Calculated properties

## gas-phase dissociative electron attachment e⁻ + MnCp(CO)(N2) → Mn(CO)(N2) + Cp⁻
r2SCAN-D4//ωB97X-D3(BJ) results
remark: not checked against measurements; a ground state's spin is unsure
thermochemical threshold at 0 K: 1.63 eV

## dissociative ionization channel WCl₅(thf) + e⁻ → WCl₄(thf)⁺ + Cl + 2 e⁻ in the gas phase, thf: tetrahydrofuran
ωB97M-V//ωB97X-D3(BJ) results
remark: not checked against measurements
thermochemical threshold at 0 K: 10.06 eV

## the gas-phase dissociative ionization e⁻ + BCl2(NC4H8) → BCl(NC4H8) + Cl⁺ + 2 e⁻, ligand: pyrrolidino
PBE0-D3(BJ)//ωB97X-D3(BJ) results
remark: not checked against measurements
thermochemical threshold at 0 K: 18.10 eV

## gas-phase dissociative ionization e⁻ + PtCl2(cod) → PtCl(cod)⁺ + Cl + 2 e⁻, cod: 1,5-cyclooctadiene
PBE0-D3(BJ)//ωB97X-D3(BJ) results
remark: not checked against measurements
thermochemical threshold at 0 K: 10.31 eV

## gas-phase dissociative electron attachment e⁻ + CoCp(vtms) → Co(vtms)⁻ + Cp, vtms: vinyltrimethylsilane
r2SCAN-D4//ωB97X-D3(BJ) results
remark: not checked against measurements; a ground state's spin is unsure
thermochemical threshold at 0 K: 3.32 eV

## the gas-phase dissociative ionization e⁻ + ZnMePh → ZnMe + Ph⁺ + 2 e⁻
CCSD(T)//ωB97X-D3(BJ) results
remark: not checked against measurements
thermochemical threshold at 0 K: 12.00 eV

## dissociative ionization of gaseous AsH₂(NiPr₂) to AsH₂⁺ + NiPr₂ + 2e⁻ by electron impact
PBE0-D3(BJ)//ωB97X-D3(BJ) results
remark: not checked against measurements
thermochemical threshold at 0 K: 11.57 eV

## gas-phase dissociative ionization e⁻ + BMe2(NiPr2) → BMe2⁺ + NiPr2 + 2 e⁻
r2SCAN-D4//ωB97X-D3(BJ) results
remark: not checked against measurements
thermochemical threshold at 0 K: 10.79 eV